At the DFT (r2SCAN) level, trigonal TiCu2P2 in P-3m1, no. 164 shows a mean atoms-in-molecules (AIM) charge on Ti of 1.57 e, a mean atoms-in-molecules (AIM) charge on Cu of 0.30 e and a mean atoms-in-molecules (AIM) charge on P of -1.08 e.
At the r2SCAN+rVV10 level, tetragonal Rb2Hg2PdI4 in I4/mmm, no. 139 shows a DOS at E_F with SOC of 0.14 per eV per atom.
According to DFT (r2SCAN), Fe3Ni12Ga in P4/mmm has a formation energy from the elements of -0.17 eV atom⁻¹.
According to DFT (r2SCAN), rhombohedral Ta2FeCo3 in R-3m, no. 166 has a distance between the nearest iron and cobalt atoms of 2.38 angstrom and a distance between the nearest tantalum and cobalt atoms of 2.77 angstrom.
According to DFT (r2SCAN), orthorhombic Li2USe3 in Cmmm, no. 65 has a formation energy from the elements of -1.51 eV atom⁻¹.
According to DFT (r2SCAN), monoclinic Li2Ga2Se3S in C2, no. 5 has an electron density-of-states effective mass of 0.31 m0, a CB effective density of states at 300 K of 4.3e+18 cm⁻³, a splitting between the lowest and second-lowest conduction bands of 0.59 eV, an effective mass (holes) of 0.80 m0, a hole density-of-states effective mass of 0.94 m0 and an effective density of states for holes at T = 300 K of 2.3e+19 cm⁻³.
According to DFT (r2SCAN), monoclinic Ca2HfTiAs4 in P2/m, no. 10 has an atomic volume of 22.0 Å3/atom.
At the DFT (r2SCAN) level, CsNdO2 in P63/mmc shows an electric field gradient V_zz at Cs of -21.5 ×10²¹ V/m², an electric field gradient asymmetry η at the cesium nucleus of 0.00, a magnitude of e²qQ/h at the Cs site of 1.78 MHz, a highest Cs NQR frequency of 0.382 MHz, an electric field gradient V_zz at O of 0.48 ×10²¹ V/m² and an electric field gradient asymmetry η at the oxygen nucleus of 0.00.
At the DFT (r2SCAN) level, monoclinic BaSn2F6 in C2/c, no. 15 shows an electron density-of-states effective mass of 3.3 m0, a CB effective density of states at 300 K of 1.5e+20 cm⁻³, a splitting between the lowest and second-lowest conduction bands of 0.06 eV, an effective mass (holes) of 3.4 m0, a hole density-of-states effective mass of 5.5 m0 and an effective density of states for holes at T = 300 K of 3.2e+20 cm⁻³.
At the DFT (r2SCAN) level, tetragonal Ti8FeAg3 in P4/mmm, no. 123 shows an ε′(633 nm) of -0.09 and an imaginary permittivity ε″ at 633 nm of 31.
According to DFT (r2SCAN), rhombohedral Sr3Pd8Ag in R3m, no. 160 has an ε_2^inter(3 eV) of 9.5 and an ε_2^inter(5 eV) of 5.7.
According to DFT (r2SCAN), δ′-LiAl3 in Pm-3m, no. 221 (remark: metallic, and in good metals electrons carry most of the heat) has a K/G of 1.40, a longitudinal wave speed c_L of 7.74 km s⁻¹, a sound velocity v_T (shear mode) of 4.69 km s⁻¹, an average sound speed v_avg of 5.18 km s⁻¹, a Debye temperature θ_D of 612 K and a theoretical minimum κ_L of 1.5 W/m·K.